DFT results

1. ruthenium metal (Ru) [P63/mmc], F-N complex (off-center substitutional F at the Ru site, interstitial N), periodic simulation cell of 96 sites: RPBE on rescaled r2SCAN geometries (remark: not checked against measurements; may include binding to the vacancy beside F; the interaction reaches far, so further shells and periodic images may matter) binding energy of the lowest-energy configuration found (positive = attractive) 1.210 eV
2. molybdenum (Mo) [Im-3m], substitutional-interstitial W-C pair (W on the Mo site), separated by 3.54 Å, 2 host atoms adjacent to both, 6 Mo around C, 108-site supercell: DFT-r2SCAN (remark: not checked against measurements) binding energy Eb (positive values indicate an attractive interaction) -0.006 eV
3. copper (Cu) [Fm-3m], Zr-S complex formed by replacing two Cu atoms with one Zr and one S, 108-site supercell, r = 2.56 Å, lattice-site spacing 2.53 Å, no neighbours of the host in common: RPBE on rescaled r2SCAN geometries (remark: the same calculation in r2SCAN missed its lab check on indium's pairs in Cu and Ag) binding energy Eb (positive values indicate an attractive interaction) 0.470 eV